Calculated properties

r2SCAN meta-GGA predicts that indium impurity atoms dissolved in ZrC (zirconium carbide) in Fm-3m (chemical potentials bounded by the elemental phases or spontaneous vacancy formation, competing compounds not considered) (remark: this method missed its lab check) has an equilibrium activation energy of diffusion by C vacancies, from its most stable site (Zr-rich) of 3.31 eV and an equilibrium activation energy of diffusion by C vacancies, from its most stable site (C-rich) of 6.35 eV.